We ran PBEsol on HSE06 geometries on a Ga-on-N antisite in wurtzite GaN (charge +1, spin 3/2, about C3v symmetry, nucleus: Ga with 4 Ga at 2.33 to 2.34 Å, part of the defect and with the most spin) (remark: the isotropic part lacks core polarization) and found that its ⁶⁹Ga isotropic hyperfine coupling is -28.5 MHz and its ⁶⁹Ga anisotropic hyperfine parameter b (A∥ = a + 2b) is 0.13 MHz.
We ran RPBE-D3(0) on r2SCAN+rVV10 geometries on one Cl2 molecule on a suspended pristine bilayer of hexagonal SiO2 (remark: r2SCAN+rVV10 missed its lab check on the few such cases measured; partly strain, at r2SCAN+rVV10's lattice constant) and found that its permeation transition-state energy relative to the gas phase is 1.95 eV, its Ea for membrane permeation (from the physisorbed state) is 2.18 eV and its height of the highest peak of the crossing energy profile above the well within the opening is 0.61 eV.
When the reaction RuCl2(CO)3* + O* → RuCl2(CO)2* + CO2* on the Ru(0001) surface is calculated with harmonic transition-state theory on r2SCAN+rVV10//rev-vdW-DF2 (remark: the same calculation in rev-vdW-DF2 missed its lab check on barriers; the saddle is only one stage's, and another may be higher; DFT didn't follow the whole path; further bonds break past the saddle), the lg(kf/s⁻¹) at 200 °C, site-normalised, unit coverages is -6.0, the lg(kf/s⁻¹) at 300 °C, site-normalised, unit coverages is -2.8, the lg(kf/s⁻¹) at 400 °C, site-normalised, unit coverages is -0.6 and the log10 kb (s⁻¹ per site, unit coverages) at 300 °C is 4.5.
When the reaction BuSH → C4H8* + HS* + H* (in which further bonds part too; BuSH = butanethiol) on clean (111) face of CoSi2 exposing a Si-Co-Si triple layer (1.10 nm² periodic slab, gas held at 10 Pa) is calculated with transition-state theory on r2SCAN+rVV10 (remark: this method missed its lab check on sticking probabilities; a structure isn't fully relaxed; with estimated vibrations), the log10 of the first-order pre-exponential factor for reaction of the adsorbed species in s⁻¹ at 250 °C is 13.3 and the log10[k(250 °C)/s⁻¹] for the adsorbed precursor state reacting is 3.8.
When the dissociation of adsorbed MoO into adsorbed Mo and O on Mo(110) with 7.1 preadsorbed C atoms per nm² (lateral cell area: 1.12 nm²) is calculated with optB88-vdW//rev-vdW-DF2 (remark: this method puts whole depositions too far uphill; the surface itself rearranges; the layer rearranges into a higher form than its reference, and a lower one may exist; the layer rearranges into a lower form than its reference; the layer has a lower arrangement that the search missed; the search may have missed a lower arrangement of the layer; may include a further rebuilding of the surface), the ΔEr (each adsorbed species calculated separately) is -0.04 eV.
We ran r2SCAN-D4//ωB97X-D3(BJ) on dissociative electron attachment to gas-phase MoS yielding S⁻ and Mo (remark: not checked against measurements) and found that its Eth (thermochemical, 0 K) is 1.70 eV.
We ran r2SCAN+rVV10 on rescaled rev-vdW-DF2 geometries on atomic S on the Ir(100) surface (1.7 S atoms/nm², most stable site) (remark: the same calculation in rev-vdW-DF2 missed its lab check on pure metals; the real surface reconstructs, unlike this one) and found that its adsorption energy of S relative to H2S(g) − H2(g) (negative = exothermic) is -3.01 eV.
We ran r2SCAN on Zr at the In position next to an O interstitial in bixbyite In2O3 (Ia-3, no. 206) (+1 charge state, on the indium site with 6 oxygen neighbors between 2.13 and 2.23 Å) (remark: such values missed their lab check) and found that its O 1s EB(defective) − EB(pristine) in the initial-state picture for an atom 3.5 Å from the defect centre is 0.38 eV, its initial-state O 1s core-level binding-energy shift relative to the perfect crystal, averaged over 2 atoms 3.6 Å from the defect center is 0.27 eV, its O 1s EB(defective) − EB(pristine) in the initial-state picture for an atom 4.0 Å from the defect centre is 0.52 eV and its O 1s EB(defective) − EB(pristine) in the initial-state picture for an atom 5.2 Å from the defect centre is 0.44 eV.
We ran LC-ωPBE-D3(BJ)/SMD//B3LYP-D4 on the aqueous reaction Si(NH2)2F-NHSiH3 + HF2⁻ (Si–N scission, SiN_x cluster model) (1 M etchant, 4 more waters treated explicitly, associative channel) (remark: this method missed its lab check; probably overstates the barrier, as another protonated group would leave first; another path, with a much lower barrier, may be taken instead; ωB97M-V's Si-N barriers are far below those from measured etch rates) and found that its overall free-energy barrier ΔG‡ (25 °C, largest climb from the reactants or any earlier minimum) is 51.0 kJ/mol and its decadic logarithm of the Eyring–Polanyi rate per bond in s⁻¹ at 25 °C with etchant at 1 mol dm⁻³ is 3.9.
We ran r2SCAN-D4//ωB97X-D3(BJ) on the reactant complex of the gas-phase ligand exchange IrCp(CO)2 + AlH3 → IrH(CO)2 + AlH2Cp (singlet spin state) (remark: not checked against measurements) and found that its relative enthalpy ΔH at 298 K (isolated reactants taken as zero) is -80.3 kJ/mol.
We ran r2SCAN on an In atom (bonded to 6 O at 2.07 to 2.30 Å) in amorphous mixed oxide of indium, gallium and zinc in the atomic proportions 5:1:6 (melt-quench model no. 1, without defects) (remark: such values missed their lab check, which had only other elements; a learned potential made the glass) and found that its ¹¹⁵In quadrupolar coupling constant C_Q is 198 MHz and its electric field gradient asymmetry parameter is 0.41.
We ran r2SCAN on an O atom (bonded to 2 In and 1 Ga at 1.84 to 2.04 Å) in amorphous InGaZnO4 cooled from the melt at 3 K/ps (melt-quench model no. 1, without defects) (remark: such values missed their lab check; a learned potential made the glass) and found that its ¹⁷O NMR quadrupolar coupling parameter C_Q is 5.19 MHz and its electric field gradient asymmetry parameter is 0.30.
When P at the Ge position next to a Si vacancy in zinc-blende SiGe (an ordered alloy, charge -2, spin 1/2, about Cs symmetry, nucleus: Si with 4 Ge at 2.41 to 2.47 Å, 2.47 Å from the atom with the most spin, mean of 2 alike) is calculated with PBEsol on HSE06 geometries (remark: the isotropic part lacks core polarization), the isotropic HFCC of ²⁹Si is -41.0 MHz and the anisotropic ²⁹Si hyperfine constant b (A∥ = a + 2b) is -6.04 MHz.
When the Al-terminated Al3Ti(110) surface with one Al atom at 5.4 Å depth replaced by Zn is calculated with rev-vdW-DF2 (remark: this method missed its lab check on pure metals), the substitution energy of Zn for Al relative to bulk Zn and bulk Al is 0.49 eV.
When CoCp2 adsorbed on bare anatase TiO2(101) (intact molecule, surface coverage 0.86 nm^-2) is calculated with RPBE-D3//r2SCAN+rVV10 (remark: not checked against measurements; the gap nearly closes, so it's sensitive to the cell and method), the adsorption energy, defined as E(adsorbate/surface) − E(surface) − E(free adsorbate) is -1.34 eV.
When 3C-SiC (F-43m) with B on 1.56% of the C sites (7.6×10²⁰ cm⁻³) (periodic array of neutral dopants, at the undoped r2SCAN lattice, no spin-orbit coupling) is calculated with r2SCAN (remark: not checked against measurements; its carriers are neither clearly free nor bound; the valence band edge is ill-defined), the computed center of gravity of the minority-spin in-gap impurity band relative to the valence-band maximum is 0.19 eV, the computed E_min − EV for the minority-spin impurity band in the band gap is 0.00 eV, the computed upper limit of the minority-spin band of impurity gap states above the valence-band maximum (VBM) is 0.32 eV, the electron filling of the in-gap impurity band (minority spin) is 55 %, the in-gap IB weight on B (minority spin, ↓) is 17 % and the degree of localisation of the minority-spin in-gap impurity band on the atoms neighbouring B is 17 %.
We ran PBE0-D3(BJ)//ωB97X-D3(BJ) on the gas-phase reaction SiCl(CH3)3 + HOSiH2OSiH2OH → Si(CH3)3(OSiH2OSiH2OH) + HCl (second reactant: a molecular model of a pair of neighbouring silanols; surface modeled: silica) (remark: not checked against measurements) and found that its heat of reaction ΔH at 298 K is -12.0 kJ/mol.
We ran RPBE//r2SCAN+rVV10 on gaseous GaF2Cl (remark: only r2SCAN+rVV10 has a lab check's verdict) and found that its E(dimer) − 2E(monomer), per dimer is -1.11 eV.
We ran RPBE//rev-vdW-DF2 on the reaction Ti(N(CH3)2)2(NH2)Cl* → Ti(N(CH3)2)2(NH)Cl* + H* on N/Ti-terminated TiN(100) (remark: this method puts whole depositions too far uphill) and found that its ΔEr (each adsorbed species calculated separately) is 0.42 eV.
We ran r2SCAN ΔSCF on HSE06 geometries on a Si atom (bonded to 1 O at 1.71 Å and 2 Si at 2.45 Å; 0.0 Å from the defect's centre; at the Si/SiO2 interface at the channel's lower face) at a Si dangling bond (backed by two Si and one O) (charge -1; at the Si/SiO2 interface at the channel's lower face) in a stack of HfO2/nitrided SiO2 on Si(001) (remark: atoms' shifts narrowly missed their lab check; one small model of the interface; the frozen core made Si's shifts 12% too large in test molecules) and found that its Si 2p BE shift vs. the same atom without the defect is -1.61 eV.
When a freestanding (001)-oriented tetragonal HfO2 (P42/nmc) thin film with a thickness of 2 cation layers (top and bottom surfaces each with 2 H2O added per 25 Å², Miller indices of the 3.6 × 3.6 × 5.2 Å cell) is calculated with HSE06 on r2SCAN+rVV10 geometries (remark: not checked against measurements; the film left that phase as it relaxed, and what it became depends on the search; sensitive to the arrangement of H; the k-mesh can miss a band edge), the VBM depth below the mean vacuum level of the two faces is 6.38 eV, the electron affinity χ (two-surface average) is 0.75 eV and the computed E_gap (counting any surface states) is 5.6 eV.
When Al-terminated C2/m CuAl(001) with one adsorbed N atom per cell (cut with its top layer 0.22 Å above the next (Al) layer, termination variant 1, 146 Å² surface cell, cell with β = 125°) is calculated with r2SCAN + Boltzmann transport (remark: this method missed its lab check on pure metals; the bare face reconstructs in this cell), the surface diffuseness 1 − p (0 = fully specular) is 0.740, the Δρ·d per surface, thick-film limit, averaged over current directions is 17.35 μΩ cm nm, the (ρ − ρ_bulk)·d per surface of a thick film, current parallel to [010] is 12.33 μΩ cm nm, the (ρ − ρ_bulk)·d per surface of a thick film, current parallel to [100] is 22.36 μΩ cm nm, the defect cross-section for diffuse scattering is 25.2 Å² and the Δ(ρt) relative to the clean surface, per defect per nm² is 5.90 μΩ cm nm.
We ran G₀W₀@r2SCAN + r2SCAN relaxation energies on As at the O position in HfSiO4 (I41/amd, no. 141) (remark: an unsure finite-size correction; a charge may not be stable; the host's gap may be too narrow; not converged with the cell's size; not checked against measurements) and found that its E(3+/2+) - E_VBM is 3.22 eV.
We ran ωB97M-V/SMD//B3LYP-D4 on the oxidation by aqueous H2O2 of the Si-Si bond at a (100)-like SiH(OH)-Si edge site of the H-terminated Si10 cage model of silicon (reactants plus 3 explicit H2O, etchant conc. 1 M, multistep oxidative route) (remark: this method missed its lab check) and found that its relative Gibbs energy of the pre-reactive complex (25 °C, separated reactants as zero) is 22.6 kJ/mol, its ΔG of the first intermediate (adduct) vs. separated reactants at 25 °C is 71.9 kJ/mol, its Gibbs free energy of the second transition state (H transfer) relative to the separated reactants at 25 °C is 77.6 kJ/mol, its relative free energy at 25 °C of the adduct formed as the second intermediate, with the sum of the isolated reactants set to zero is 70.6 kJ/mol, its Gibbs energy of the third transition state relative to the separated reactants (Si-O forms, Si-Si breaks, O-O breaks and 3 H transfers, 25 °C) is 84.6 kJ/mol and its Gibbs energy ΔG of the post-reactive complex relative to the reactants at infinite separation (25 °C) is -484.7 kJ/mol.